Simulation summary

HSE06 gives the B-H pair (B_C–H_i) in beta-SiC (3C polytype, charge +1, spin 1/2, about C2v symmetry, nucleus: Si with 4 C at 1.88 to 1.90 Å, 4.78 Å from the atom with the most spin, mean of 2 alike) (remark: probably depends on the cell's size; the isotropic part lacks core polarization) an isotropic ²⁹Si hyperfine coupling a of 4.76 MHz and an axial ²⁹Si hyperfine coupling b (A∥ = a + 2b) of -2.44 MHz. r2SCAN on HSE06 geometries predicts that the Ge-Te pair (Ge_Si–Te_Si) in Si (charge +1, spin 1/2, about C3v symmetry, nucleus: Si with 4 Si at 2.35 to 2.36 Å, 5.73 Å from the atom with the most spin, mean of 3 alike) (remark: probably depends on the cell's size; sensitive to the k-mesh; the isotropic part lacks core polarization) has an isotropic ²⁹Si hyperfine coupling a of -17.4 MHz and an axial ²⁹Si hyperfine coupling b (A∥ = a + 2b) of -0.31 MHz.